SevenNet-0 (machine-learned potential) gives InGa2AlO6 in R3 (-0.75% uniaxial strain along [1-100]) a strain energy of 0.413 meV atom⁻¹ and a stress along the uniaxial loading direction (positive for tension) of -1.680 GPa.

PET-OMat-S+D3(BJ) (machine-learned potential) predicts that ordered AlAs0.5Sb0.5 in #156 (+2% strain along [0001], no Poisson relaxation) has a strain energy of 3.951 meV atom⁻¹ and a stress along the uniaxial loading direction (positive for tension) of 2.402 GPa.